First-principles data

compound; symmetry; case; functional; remark; result
wurtzite zinc(II) oxide; P63mc; V_O-In_Zn associate, net magnetization 0 μB (q = +3), 1 μB (q = +2), metastable geometry for q = +2; HISS + one-dimensional multiphonon theory with HSE06 coupling; "one charge is never the lowest (negative U); the pair isn't bound at some charges; one vibration describes it poorly; from an extrapolated curve; near or past the s-wave limit, so it only shows fast capture; such values missed their lab check badly, and real capture can be far faster"; direct multiphonon electron capture cross-section at room temperature, charge state +3 3.9e-13 cm²
alpha-aluminum oxide; R-3c; V_O-F_O associate, M_tot = 1 μ_B at q = +2, M_tot = 0 μ_B at q = +1; HSE06 + one-dimensional multiphonon theory; "the pair isn't bound at some charges; other routes probably dominate; such values missed their lab check badly, and real capture can be far faster"; "direct multiphonon electron capture cross-section at room temperature, charge state +2 7.3e-23 cm²; direct multiphonon electron capture cross-section at 150 K, charge state +2 3e-23 cm²; direct multiphonon electron capture cross-section at 450 K, charge state +2 4.9e-22 cm²; electron capture coefficient Cn at room temperature by direct multiphonon capture, initial charge state +2 1.4e-15 cm³/s; Ea of the electron capture cross section around 300 K, defect initially in charge state +2 0.09 eV"
wurtzite aluminum nitride; -; P_Al center, net magnetization 1 μB (q = +1), 0 μB (q = 0), metastable geometry for q = 0; DD-r2SCAN + one-dimensional multiphonon theory with HSE06 coupling; "one charge is never the lowest (negative U); one vibration describes it poorly; such values missed their lab check badly, and real capture can be far faster"; direct multiphonon electron capture cross-section at room temperature, charge state +1 8.3e-14 cm²
HfZrO4; Pc; vacancy of O next to a vacancy of O, on the O site with 2 Hf + 1 Zr neighbours at a mean 2.11 Å and the O site with 2 Hf + 2 Zr neighbours at a mean 2.19 Å, net spin 0 μB at charge +2 and 1 μB at charge +1; HISS + one-dimensional multiphonon theory with HSE06 coupling; "a lower electronic state was found; from an extrapolated curve; such values missed their lab check badly, and real capture can be far faster"; direct multiphonon electron capture cross-section at room temperature, charge state +2 7.5e-15 cm²